DFT results

formula  symmetry  case  method  remark  binding-energy shift of the Hf 4f photoemission peak from its position in the defect-free material [eV]  initial-state contribution to the Hf 4f core-level shift relative to the perfect crystal [eV]  final-state relaxation contribution to the Hf 4f BE shift from the perfect-lattice value [eV]
monoclinic HfO2  P21/c  C on O's site next to a vacancy of O, charge -2, on the O site with 4 Hf at 2.14 to 2.25 Å, atom: Hf with 5 O at 2.08 to 2.23 Å and 1 C at 2.12 Å, 2.1 Å from the defect  r²SCAN ΔSCF  such values missed their lab check, which had only other elements; the frozen core may make Hf's shifts 10 to 20% too large  -1.92  -1.31  -0.61